DFT results

BaHg4Sb2 in C2/m, No. 12 by AM05 -> density of states within about 0.2 eV of the Fermi level 0.388 states/eV per atom
FeGaI6 in Cm, at 1 GPa by r2SCAN+D3(BJ) -> largest spin moment on one atom 3.663 μB
Ti2ZrSe4Te2 in P-3m1 by DFT-r2SCAN -> density of states within about 0.2 eV of the Fermi level 0.261 states/eV per atom
Nb2Co3 in I4/mmm, No. 139 by PET-OMat-S (machine-learned potential) (remark: without LO-TO splitting) -> top optical phonon 227 cm-1
CoZn6Pd in P4/mmm, at 10 GPa by DFT-r2SCAN -> volume 12.4 Å³/atom
CsCuF6 in R-3, No. 148, +1.5% biaxial strain in the (10-10) plane, other dimensions held by DFT-PBEsol (remark: doubtful) -> mean electron mass 2.89 m_e
AuSnBi in Cm, No. 8 by PET-OMat-S (machine-learned potential) (remark: doubtful; without LO-TO splitting) -> top optical phonon 91 cm-1
ordered HgSe0.8Te0.2 in R3m, No. 160, +3% biaxial strain in the (0001) plane by AM05 -> energy relative to the unstrained cell 13.19 meV/atom, mean in-plane stress, positive in tension 2.189 GPa
SrAu2GaAl in I-4m2, No. 119 by DFT-PBEsol -> bulk modulus 80 GPa
Nb3Ru6AlAg2 in Immm, No. 71 by TM (remark: doubtful: the average over energy may be far from the value at the Fermi level itself, and can even change the other way) -> density of states within about 0.4 eV of the Fermi level 0.861 states/eV per atom
LaInHgS3 in Cmcm, No. 63, +1% uniaxial strain along [100] by DFT-r2SCAN -> volume 28.5 Å³/atom
BaCeGe2 in Cmcm, No. 63 by DFT-PBEsol -> density of states within about 0.2 eV of the Fermi level 2.398 states/eV per atom, spin polarisation near the Fermi level 61.34 %, largest spin moment on one atom 0.679 μB
HfSn2S6, free-standing 2D crystal, +1.2% biaxial strain in its plane by DFT-PBEsol -> ionization energy 6.66 eV
diarsenic trioxide (As2O3) in R3m, No. 160, -3% uniaxial strain along [1-100] by HSE06+D3 -> calculated band gap 4.70 eV; vs expt.: unstrained As2O3 (phase not stated): band gap 4.0 eV
Co3Zn2B2 in Cmmm, No. 65, spins alternating (100) planes by DFT-r2SCAN (remark: doubtful: it includes the strain energy of another functional's geometry) -> energy relative to the ferromagnetic start 11.35 meV per Co atom
ScZr4TiPb4 in P4/m, No. 83 by DFT-r2SCAN -> elastic constant C33 144.8 GPa, elastic constant C44 67.31 GPa, Poisson's ratio (Hill average) 0.276, longitudinal speed of sound in a polycrystal 4.278 km/s, transverse speed of sound in a polycrystal 2.381 km/s, elastic Debye temperature 275.5 K